RhCu$_2$Ac$_3$O$_9$ in C2/m | r2SCAN shifted to the HSE06 gap | index of refraction at 27° to the a-axis for a wavelength of 589 nm 2.26 | refractive index (589 nm, 29° from c) 3.11 | refractive index along the b axis at 589 nm 3.69
RuFeV$_2$As$_2$ in Pm | r2SCAN shifted to the HSE06 gap | refractive index along the b axis at 589 nm 6.79 | index of refraction at 32° to the a-axis for a wavelength of 589 nm 6.83 | refractive index (589 nm, 22° from c) 7.02
Zr$_4$CaN$_6$ in Cmcm | r2SCAN shifted to the HSE06 gap | refractive index n along [100] at λ = 589 nm 3.43 | refractive index along the b axis at 589 nm 3.34 | real part of the refractive index for E ∥ c at 589 nm 3.01
Nb$_{13}$CuO$_{33}$ in C2/m | r2SCAN shifted to the HSE06 gap | index of refraction at 4° to the a-axis for a wavelength of 589 nm 2.24 | refractive index along the b axis at 589 nm 2.26 | refractive index n for 589 nm light polarised almost normal to the a–b plane 2.39